CeLu2WO6 (space group R3); r2SCAN; theoretical density: 9.35 g/cm^3; energy above the convex hull of competing phases: 289 meV atom⁻¹; cohesive energy: 6.87 eV per atom
Bi5Br7 (space group Cm); vdW-DF-cx; theoretical density: 6.40 g/cm^3
MgAl3SiAs5 (space group C222_1); r2SCAN; theoretical density: 3.66 g/cm^3; energy above the convex hull of competing phases: 15 meV atom⁻¹; cohesive energy: 3.68 eV per atom
KBaAg4 (space group P6/mmm); r2SCAN; theoretical density: 5.68 g/cm^3; energy above the convex hull of competing phases: 61 meV atom⁻¹; cohesive energy: 2.49 eV per atom; DOS at the Fermi level: 0.28 per eV per atom
K3CrF6 (space group Fm-3m); r2SCAN+U; theoretical density: 2.84 g/cm^3; energy above the convex hull of competing phases: 28 meV atom⁻¹
K2SnSeS (space group Pnma); r2SCAN; theoretical density: 3.10 g/cm^3; energy above the convex hull of competing phases: 22 meV atom⁻¹; cohesive energy: 3.18 eV per atom
Rb3Eu2H7 (space group I4/mmm); PBE; theoretical density: 3.47 g/cm^3; energy above the convex hull of competing phases: 79 meV atom⁻¹; cohesive energy: 2.13 eV per atom; DOS at the Fermi level: 0.27 per eV per atom
LiBiS2 (space group I4_1/amd); PBE; theoretical density: 5.31 g/cm^3; cohesive energy: 3.30 eV per atom
Ag2HgSiTe4 (space group I-42m); r2SCAN+rVV10; theoretical density: 6.40 g/cm^3; energy above the convex hull of competing phases: 15 meV atom⁻¹; cohesive energy: 2.84 eV per atom
TbCrO4 (space group I4_1/amd); r2SCAN+U; theoretical density: 5.73 g/cm^3; energy above the convex hull of competing phases: -13 meV atom⁻¹
K2NaCuCl6 (space group P2_1/c); r2SCAN+rVV10; theoretical density: 2.59 g/cm^3; cohesive energy: 3.09 eV per atom
HgAl2Te4 (space group I-42m); r2SCAN+rVV10; theoretical density: 5.70 g/cm^3; energy above the convex hull of competing phases: 12 meV atom⁻¹; cohesive energy: 3.05 eV per atom; vs experimental value: HgAl2Te4 (defect chalcopyrite (uncertain), I-4): density = 5.81 g/cm³